First-principles data

| compound | system | theory | remark | shortest Hf–O bond length [Å] | length of the longest hafnium–oxygen bond [Å] | d(Hf–Cl_ads) [Å] |
|---|---|---|---|---|---|---|
| clean m-HfO₂(-111) | surface Hf atom (bonded to 6 O, and to Cl of the adsorbate; 0.8 Å below the adsorbate-free surface's top heavy atom; one of 4 alike) beside reacted NbCl5 (split into Cl4Nb (on Hf and O) and Cl (on Hf)), coverage 0.76 × 10¹⁴ cm⁻² | r2SCAN+rVV10 | other products may be lower | 2.05 | 2.58 | 2.41 |